Crystal  System  Method  Remark  Result
free-standing (101) slab of polar orthorhombic (Pca21) HfO2 with 6 cation layers  polar axis: c, cell area: 36 Å², adsorbed H2O: 3 per face, H⁺ moved from positive to negative face: 1  r2SCAN+rVV10  not checked against measurements  average bond length d_avg of O coordinated to 2 metal atoms at the surface with positive polarization charge 2.00 Å; ⟨q_Bader⟩ of O_2c at the positive polar surface -1.28 e; average bond length d_avg of O coordinated to 3 metal atoms at the surface with positive polarization charge 2.10 Å; ⟨q_Bader⟩ of O_3c at the positive polar surface -1.32 e; average cation–OH bond length for 1-fold coordinated OH on the positive polar surface 2.08 Å; average Bader charge of OH coordinated to 1 cation on the positively polarized surface -0.70 e
vacuum-separated Hf0.5Zr0.5O2 (201) slab containing 8 cation planes and constructed from the antipolar orthorhombic structure (space group Pbca)  Miller indices referred to a 10.0 × 5.2 × 5.1 Å cell, alternating Hf and Zr planes, clean surface  r2SCAN+rVV10  not checked against measurements  mean cation–O bond length for 2-coordinate O at the surface 2.05 Å; mean Bader charge qB of μ_2-O at the surface -1.32 e; mean cation–O bond length for 3-coordinate O at the surface 2.13 Å; mean Bader charge qB of μ_3-O at the surface -1.31 e